DFT results

With r²SCAN+D3(BJ), we obtain for a nanosheet of rhombohedral HfSeHBr (R3m, rhombohedral) (2 ML) a thickness between the outermost atoms of 10.54 angstrom and an avg. interlayer spacing of 6.898 angstrom. Calculations on a neutral Sn-on-Se antisite (2-fold site) in a sheet of Sn3Se3S (28-atom cell) with PBEsol yield a thickness between the outermost atoms of 7.455 angstrom, an average outward displacement of the defect's nearest neighbors of -0.100 angstrom and a largest displacement magnitude among host-lattice atoms of 0.432 angstrom. With PBEsol, we obtain for a substitutional Al impurity at the Mo site (Al_Mo) in a sheet of NbMoS₄ (in-plane strain ε_xx = ε_yy = +4%, 16.7% Al) a thickness between the outermost atoms of 3.057 angstrom, a ⟨d⟩ from the doped site to its 6 NNs of 2.521 angstrom and a relative variation of the area per atom of 0.000 %. Calculations on a substitutional vanadium impurity at the Zr site in a sheet of zirconium disulfide (doped with 25% vanadium) with r²SCAN yield a thickness between the outermost atoms of 2.943 angstrom, a ⟨d⟩ from the doped site to its 6 NNs of 2.431 angstrom and a relative variation of the area per atom of -4.626 %. Calculations on a neutral vacancy on the S sublattice (V_S) in a sheet of ordered NiSe₁.₅S₀.₅ (36 atoms per supercell) with r²SCAN yield a thickness between the outermost atoms of 2.793 angstrom, an average outward displacement of the defect's nearest neighbors of 0.093 angstrom and a largest displacement magnitude among host-lattice atoms of 0.157 angstrom. With HSE06, we obtain for a neutral vacancy on the Se sublattice (V_Se) in a sheet of WMoS₃Se (36 atoms per supercell) a thickness between the outermost atoms of 3.375 angstrom, an average outward displacement of the defect's nearest neighbors of -0.027 angstrom and a largest displacement magnitude among host-lattice atoms of 0.123 angstrom. Calculations on a neutral Rh vacancy in a sheet of RhGaSe3 (20-atom cell) with r²SCAN yield a thickness between the outermost atoms of 7.043 angstrom. With r²SCAN, we obtain for a neutral vacancy on the Te sublattice (V_Te) in a sheet of InSiTe₃ (30 atoms per supercell) a thickness between the outermost atoms of 3.909 angstrom and a largest displacement magnitude among host-lattice atoms of 0.479 angstrom. With r²SCAN, we obtain for a neutral Mn vacancy in a sheet of CrMnSe4 (36-atom cell) a thickness between the outermost atoms of 2.975 angstrom, an average outward displacement of the defect's nearest neighbors of -0.049 angstrom and a largest displacement magnitude among host-lattice atoms of 0.104 angstrom. Calculations on Al substituting for Ge in a sheet of GeO (12.5% Al) with HSE06 yield a thickness between the outermost atoms of 2.276 angstrom, a ⟨d⟩ from the doped site to its 3 NNs of 1.788 angstrom and a relative variation of the area per atom of 1.783 %. With PBEsol, we obtain for a neutral vacancy on the F sublattice (V_F) (site 5 of 6) in a sheet of MnAs₂F₁₂ (45 atoms per supercell) a thickness between the outermost atoms of 7.225 angstrom, an average outward displacement of the defect's nearest neighbors of -0.029 angstrom and a largest displacement magnitude among host-lattice atoms of 0.509 angstrom. Calculations on a nanosheet of monoclinic PdN₂O₆ (P2₁/c, monoclinic) (1-layer slab) with r²SCAN+rVV10 (remark: doubtful) yield a thickness between the outermost atoms of 4.345 angstrom and an a of 5.440 angstrom. With HSE06+D3, we obtain for a nanosheet of rhombohedral LuH₂Br (R-3m, rhombohedral) (1-layer slab) a thickness between the outermost atoms of 6.935 angstrom and an a of 3.651 angstrom. Calculations on a neutral vacancy on the S sublattice (V_S) in a sheet of Hf₃SSe₂Te₃ (36 atoms per supercell) with PBEsol yield a thickness between the outermost atoms of 3.589 angstrom, an average outward displacement of the defect's nearest neighbors of 0.452 angstrom and a largest displacement magnitude among host-lattice atoms of 0.452 angstrom. Calculations on a substitutional Sb impurity at the W site (Sb_W) (next to 4 S and 2 Se) in a sheet of WSSe (doped with 8.33% antimony) with r²SCAN yield a thickness between the outermost atoms of 3.342 angstrom, a ⟨d⟩ from the doped site to its 6 NNs of 2.677 angstrom and a relative variation of the area per atom of 4.216 %. Calculations on a neutral Te-on-Se antisite in a sheet of Te2As2Se (60-atom cell) with r²SCAN yield a thickness between the outermost atoms of 6.696 angstrom, an average outward displacement of the defect's nearest neighbors of 0.072 angstrom and a largest displacement magnitude among host-lattice atoms of 0.093 angstrom.